1. fluorinated (-111) face of monoclinic-phase HfO2 carrying 18.3 fluorine atoms per square nanometer, Hf atom (bonded to 4 N, and to F of the surface) of intact adsorbed Hf(NEtMe)4, at a coverage of 0.76/nm²: HSE06 ΔSCF on r²SCAN+rVV10 geometries (remark: its lab check passed, but had no case like this; the surface is metastable, as it has a lower form; its calibration, in a metal, may not carry over; a bond of the surface opens; less sure for a transition metal in a compound) core-level Hf 4f7/2 binding energy (from the vacuum level of the adsorbate-free surface, calibrated to one measured line) 21.65 eV